CdRb2SnTe4 [I-42m, No. 121] by PBEsol => bulk modulus 18 GPa
CoFeRhV [Pmmm, No. 47] by LDA => density of states within about 0.2 eV of the Fermi level 0.927 states/eV per atom, mean Fermi velocity 3.247 10⁵ m/s, spin polarisation near the Fermi level -21.76 %, largest spin moment on one atom 1.118 μB
In2Te3 [Fmm2, No. 42] by HSE06+D3(BJ) => theoretical smallest direct gap 0.814 eV [experiment: In2Te3 (F-43m): smallest direct gap 1.14 eV (298 K)]
Mg3STe2 [Imm2, No. 44] by PBEsol => volume 29 Å³ per atom